First-principles data

According to r2SCAN+rVV10, a vacuum-separated HfO$_{2}$ (111) slab containing 5 cation planes and constructed from the non-centrosymmetric orthorhombic structure (space group Pca2_1) (polar axis ∥ c, 1 O_ads (peroxide)/45 Å² on each face) (remark: not checked against measurements; the k-mesh can miss a band edge) has an ionisation energy of the positively polarised face of 4.49 eV, an ionization potential (IP) of the negative polar face of 7.00 eV, a χ (P⁺ surface) of 2.93 eV, an EA (negative polar face) of 5.44 eV and a calculated electronic band gap (counting any surface states) of 1.56 eV.

According to HSE06 on r2SCAN+rVV10 geometries, a freestanding anatase (I41/amd) TiO$_{2}$ (112) slab with 4 cation layers (unpassivated) (remark: this method missed its lab check; the k-mesh can miss a band edge) has an ionization energy from the bulk VBM averaged over both surfaces of 8.93 eV.

According to one-shot HSE06 on r2SCAN+rVV10 orbitals and geometries, a substrate-free ZrO$_{2}$ film 6 cation layers thick, cut parallel to the (010) plane of the monoclinic P21/c crystal (double-sided HF adsorption, 2 per side per 27 Å² cell) (remark: this method missed its lab check; sensitive to the arrangement of H; the k-mesh can miss a band edge) has an ionization energy from the bulk VBM averaged over both surfaces of 8.34 eV.

According to one-shot HSE06 on r2SCAN+rVV10 orbitals and geometries, a vacuum-separated Hf$_{0.5}$Zr$_{0.5}$O$_{2}$ (111) slab containing 3 cation planes and constructed from the non-centrosymmetric orthorhombic structure (space group Pca2_1) (P along c, Hf and Zr ordered on alternate planes, 1×2 in-plane supercell, transfer of 1 O²⁻ per 91 Å² from the negative side to the positive side) (remark: not checked against measurements; the k-mesh can miss a band edge) has an ionisation energy of the positively polarised face of 7.80 eV, an ionization potential (IP) of the negative polar face of 7.65 eV, a χ (P⁺ surface) of 2.33 eV, an EA (negative polar face) of 2.17 eV and a calculated electronic band gap (counting any surface states) of 5.48 eV.

At the r2SCAN+rVV10 level, a free-standing (100) film of 8 cation layers cut from body-centred tetragonal (P42/mnm) AlN (bare slab, Miller indices for a 5.3 × 5.3 × 3.1 Å cell) (remark: not checked against measurements; the k-mesh can miss a band edge) shows a mean ionization potential (IP) of the top and bottom surfaces of 5.86 eV, a mean electron affinity of the two faces of 2.09 eV and a calculated electronic band gap (counting any surface states) of 3.78 eV.

At the one-shot HSE06 on r2SCAN+rVV10 orbitals and geometries level, a substrate-free HfO$_{2}$ film 6 cation layers thick, cut parallel to the (-111) plane of the monoclinic P21/c crystal (clean film with 2 Lu on the Hf sublattice and 1 O vacancy per cell (A = 44 Å²), Lu in the second-outermost cation layer) (remark: not checked against measurements; the k-mesh can miss a band edge; 4f levels left out) shows a dopant-side surface ionization potential of 7.10 eV, an ionization potential on the side away from the dopants of 7.27 eV, an electron affinity of the surface near the dopants of 1.98 eV, a far-side electron affinity of 2.14 eV and a calculated electronic band gap (counting any surface states) of 5.13 eV.

At the r2SCAN+rVV10 level, a (001) slab in vacuum with 6 cation layers cleaved from bulk θ-Al$_{2}$O$_{3}$ (space group C2/m) (-2% biaxially strained bare slab, indexed to a 11.8 × 2.9 × 5.6 Å cell) (remark: not checked against measurements; the k-mesh can miss a band edge) shows a mean ionization potential (IP) of the top and bottom surfaces of 7.20 eV, a mean electron affinity of the two faces of 2.77 eV and a calculated electronic band gap (counting any surface states) of 4.42 eV.

At the r2SCAN+rVV10 level, a vacuum-separated HfO$_{2}$ (001) slab containing 6 cation planes and constructed from the non-centrosymmetric orthorhombic structure (space group Pca2_1) (polar axis [001], 1×2 slab with 2 OH⁻ added to the positively poled face and 2 H⁺ to the negatively poled face, 1 Hf replaced by Ca and 1 O removed per 52 Å² cell, Ca in the outermost cation layer of the negatively poled face) (remark: not checked against measurements; sensitive to the arrangement of H; the k-mesh can miss a band edge) shows an ionisation energy of the positively polarised face of 6.76 eV, an ionization potential (IP) of the negative polar face of 5.64 eV, a χ (P⁺ surface) of 2.50 eV, an EA (negative polar face) of 1.38 eV and a calculated electronic band gap (counting any surface states) of 4.26 eV.